{"formula": "Cr₄Al₁₃Ge₄", "sg": "F-43m, cubic", "xc": "r²SCAN", "elastic shear modulus [GPa]": 70.6, "elastic modulus (E) [GPa]": 173, "Poisson's ratio": 0.23, "mass density [g/cm^3]": 4.27, "hydrostatic bulk modulus [GPa]": 105, "elastic anisotropy (universal index)": 0.12}
{"formula": "Ga₅Al₄", "sg": "I4/mmm, tetragonal", "xc": "r²SCAN", "hyperbolic window width [eV]": 0.00, "average interband contribution to Im(ε) in the 800–2500 nm range": 81}
{"formula": "LaPtI", "sg": "P-3m1, trigonal", "xc": "r²SCAN+rVV10", "energy separation between the two highest valence bands [eV]": 0.89}
{"formula": "CrZrSnO₆", "sg": "P4₂nm, tetragonal", "xc": "r²SCAN+U", "Cr–O nearest-neighbor distance [Å]": 1.90, "Sn–O nearest-neighbor distance [Å]": 2.04, "Zr–O nearest-neighbor distance [Å]": 2.07}
{"formula": "Ba₃LaTi₄O₁₂", "sg": "P4/mmm, tetragonal", "xc": "r²SCAN+U", "avg. Bader vol. (Ba) [Å^3]": 20.3, "avg. Bader vol. (La) [Å^3]": 18.0, "avg. Bader vol. (Ti) [Å^3]": 7.0, "avg. Bader vol. (O) [Å^3]": 12.2}
{"formula": "Ba2Ag4Ga3Ge", "sg": "P-4m2", "xc": "r²SCAN", "CIELAB lightness": 85, "a* value": -1, "colour coordinate b*": 4, "CIELAB chroma C*": 4}
{"formula": "Zr₅PdSb₃", "sg": "P6₃/mcm, hexagonal", "xc": "r²SCAN", "Zr–Pd nearest-neighbor distance [Å]": 2.77, "shortest Zr–Zr distance [Å]": 2.91, "Zr–Sb nearest-neighbor distance [Å]": 2.97}
{"formula": "YTeF", "sg": "P4/nmm", "xc": "r²SCAN", "yttrium 4d occupation number per atom": 1.6, "occupied Y 4d band center relative to the valence band maximum [eV]": -3.49, "tellurium 5s occupation number per atom": 1.7, "occupied Te 5s band center relative to the valence band maximum [eV]": -10.17, "tellurium 5p occupation number per atom": 4.6, "occupied Te 5p band center relative to the valence band maximum [eV]": -1.63}
{"formula": "W₂Cr", "sg": "Cmcm, orthorhombic", "xc": "r²SCAN", "electric field gradient (EFG) Vzz at chromium nuclei [×10²¹ V/m²]": -0.61, "Cr-site field-gradient asymmetry parameter": 0.66, "magnitude of CQ(Cr) [MHz]": 2.22, "highest Cr NQR frequency [MHz]": 1.19}
{"formula": "Ta₃Sb(PO₄)₆", "sg": "R3, rhombohedral", "xc": "r²SCAN", "electric field gradient (EFG) Vzz at antimony nuclei [×10²¹ V/m²]": -2.78, "Sb-site field-gradient asymmetry parameter": 0.00, "magnitude of CQ(Sb) [MHz]": 36.5, "highest Sb NQR frequency [MHz]": 11.0}
{"formula": "CuAu₃Zn", "sg": "C2/c, monoclinic", "xc": "r²SCAN", "resistivity–mean free path product along the worst axis [×10⁻¹⁶ Ω m²]": 11.3}
{"formula": "NaIn₅I₆", "sg": "C2/m, monoclinic", "xc": "r²SCAN+rVV10", "Na–I nearest-neighbor distance [Å]": 3.20, "In–I nearest-neighbor distance [Å]": 3.36}
{"formula": "Zr₂GeSi", "sg": "P2₁/m, monoclinic", "xc": "r²SCAN", "zirconium 4d occupation number per atom": 3.2, "DOS-weighted average of E − EF over occupied Zr 4d states [eV]": -2.34, "germanium 4s occupation number per atom": 1.3, "DOS-weighted average of E − EF over occupied Ge 4s states [eV]": -9.47, "germanium 4p occupation number per atom": 2.9, "DOS-weighted average of E − EF over occupied Ge 4p states [eV]": -3.55}
{"formula": "Ti3VIr", "sg": "Pm-3m", "xc": "r²SCAN", "E_f [eV per atom]": -0.5}
{"formula": "SrCa₃Ge₂", "sg": "Pmc2₁, orthorhombic", "xc": "r²SCAN shifted to the HSE06 gap", "na(589 nm)": 4.32, "refractive index along the b axis at 589 nm": 5.21, "refractive index at 589 nm for light polarized along c": 4.75}
{"formula": "Rh₄IrPt₃", "sg": "C2/m, monoclinic", "xc": "r²SCAN", "imaginary dielectric function ε2 (interband only) at 0.5 eV": 223, "imaginary dielectric function ε2 (interband only) at 0.75 eV": 94, "imaginary dielectric function ε2 (interband only) at 1 eV": 64, "imaginary dielectric function ε2 (interband only) at 1.25 eV": 49, "imaginary dielectric function ε2 (interband only) at 1.5 eV": 40, "imaginary dielectric function ε2 (interband only) at 2 eV": 26}
{"formula": "CoNi₉Ge₂", "sg": "P4/mmm, tetragonal", "xc": "r²SCAN", "mean net atomic charge of Co from Bader analysis [e]": 0.27, "mean net atomic charge of Ni from Bader analysis [e]": -0.07, "mean net atomic charge of Ge from Bader analysis [e]": 0.20}
{"formula": "BiZrO₄", "sg": "Cmmm, orthorhombic", "xc": "r²SCAN", "magnitude of CQ(Zr) [MHz]": 41.5, "highest Zr NQR frequency [MHz]": 12.2}
{"formula": "Sc2MnSi2", "sg": "P4/mbm", "xc": "r²SCAN", "reflectance dip wavelength [nm]": 700, "reflectivity at the bottom of the spectral dip [%]": 41}
{"formula": "AgCu3F9", "sg": "P21", "xc": "r²SCAN+U", "calculated electronic band gap [eV]": 0.7}
{"formula": "BaPt2Ge2", "sg": "I4/mmm", "xc": "r²SCAN", "germanium 4p occupation number per atom": 2.9, "DOS-weighted average of E − EF over occupied Ge 4p states [eV]": -3.44}
{"formula": "V₄O₇F₅", "sg": "P1, triclinic", "xc": "r²SCAN+U", "effective mass of holes in the [1−10] direction [m_0]": 5.8}
{"formula": "RbGaSiO4", "sg": "P31c", "xc": "r²SCAN", "silicon 3p occupation number per atom": 0.9, "occupied Si 3p band center relative to the valence band maximum [eV]": -3.63, "oxygen 2p occupation number per atom": 5.1, "occupied O 2p band center relative to the valence band maximum [eV]": -2.10}
{"formula": "Ti₂V₄Ge₃C₃", "sg": "C2/c, monoclinic", "xc": "r²SCAN", "germanium 4p occupation number per atom": 2.9, "DOS-weighted average of E − EF over occupied Ge 4p states [eV]": -3.72, "carbon 2p occupation number per atom": 3.3, "DOS-weighted average of E − EF over occupied C 2p states [eV]": -4.35}